Calculated properties

We ran HSE06 on r²SCAN geometries on an In atom (bonded to 5 O; 3.27 Å from the defect) at interstitial H (charge -1; as a hydroxyl; nearest metals Ga at 2.3 Å, In at 2.8 Å, In at 2.9 Å, In at 3.2 Å and In at 3.3 Å) in amorphous InGaZnO4 (remark: such values missed their lab check, which had only other elements; a learned potential made the glass; it may ionize in a larger cell; metals trap two of the electrons, and in HSE06 such forms are almost never as stable as charge +1) and found that its ¹¹⁵In nuclear quadrupole coupling constant (C_Q) is 203 MHz.